Simulation summary

* Ni₂PtSi (space group P4/mmm): r²SCAN states at Fermi level with spin-orbit coupling 0.38 per eV per atom, cohesive energy with spin-orbit coupling 5.17 eV/atom